Simulation summary

Formula, System, Method, Remark, Result
α-cristobalite SiO₂(101) terminated by 4.9 non-geminal single silanol groups per nm², "reaction O-Ni(C5H5)* + NH3 → O-Ni(NH2)* + CpH (co-reactant's ligand exchange; following O-H* + NiCp2 → O-Ni(C5H5)* + CpH; the grafted Ni is bonded to one O of the surface), 1.63 nm² cell", transition-state theory on rev-vdW-DF2//r²SCAN+rVV10, r2SCAN+rVV10 missed its lab check on barriers; the products lie above the transition state, "log k (base 10, s⁻¹) referenced to the adsorbed state, T = 300 °C -5.0; log k (base 10, s⁻¹) referenced to the adsorbed state, T = 400 °C -2.3"
β-Si₃N₄(0001) surface with 6.0 NH₂/nm² and 6.0 NH/nm², "reaction B-N-H* + AlCl3 → B-N-AlCl2* + HCl (next cycle's ligand exchange; following N-H* + BCl3 → N-BCl2* + HCl and then N-BCl2* + NH3 → N-BCl(NH2)* + HCl and then N-BCl(NH2)* + NH3 → N-B(NH2)2* + HCl; the grafted B is bonded to one NH of the surface), 1.50 nm² cell", transition-state theory on rev-vdW-DF2//r²SCAN+rVV10, r2SCAN+rVV10 missed its lab check on barriers; the products lie above the transition state, decadic logarithm of the unimolecular rate constant (s⁻¹) for reaction of the adsorbed complex at 100 °C 4.6; decadic logarithm of the unimolecular rate constant (s⁻¹) for reaction of the adsorbed complex at 200 °C 6.4; decadic logarithm of the unimolecular rate constant (s⁻¹) for reaction of the adsorbed complex at 300 °C 7.5; decadic logarithm of the unimolecular rate constant (s⁻¹) for reaction of the adsorbed complex at 400 °C 8.3
H-terminated Ge(100)-(2×1) (one H per dimer atom), "etch step (*Ge)2GeF2 + HF(g) + NH3(g) → (*Ge)GeF3 + *GeH + NH3(g) (HF breaking the Ge-Ge back bond, with NH3 as the proton's relay; once the site has reacted with 1 HF), 1.28 nm² cell", transition-state theory on rev-vdW-DF2//r²SCAN+rVV10, r2SCAN+rVV10 missed its lab check on barriers, decadic logarithm of the barrier-crossing rate constant in s⁻¹ from the adsorbed state at 25 °C -10.9; decadic logarithm of the barrier-crossing rate constant in s⁻¹ from the adsorbed state at 250 °C -1.0; decadic logarithm of the barrier-crossing rate constant in s⁻¹ from the adsorbed state at 600 °C 4.3